First-principles data

[r2SCAN on r2SCAN+rVV10 geometries] a free-standing (101) film of 6 cation layers cut from tetragonal (P42/nmc) HfO2, indexed on a 3.6 × 3.6 × 5.2 Å cell, 1×2 cell, bare, doped with 2 Al for Hf and 1 O vacancy per 89 Å² cell, dopants in the second cation layer (remark: the same calculation in r2SCAN+rVV10 missed its lab check; the doped film is only metastable; the doped film is only metastable with the dopants in the middle): segregation energy E_seg relative to the slab centre (negative = favourable) = -0.596 eV per Al
[one-shot HSE06 on r2SCAN+rVV10 orbitals and geometries] slab model of the orthorhombic Pca21 ZrO₂ (001) surface (free-standing, 6 cation layers), polar along c, 1×2 in-plane supercell, 2 ion pairs adsorbed (OH⁻ on the positive side, H⁺ on the negative side), 2 substitutional aluminum on zirconium sites and 1 oxygen vacancy per 53 Å² supercell, dopants in the cation plane nearest the negative polar surface (remark: the same calculation in r2SCAN+rVV10 missed its lab check; includes a lasting rearrangement of the host; the doped film is only metastable with the dopants in the middle): segregation energy E_seg relative to the slab centre (negative = favourable) = -0.920 eV per Al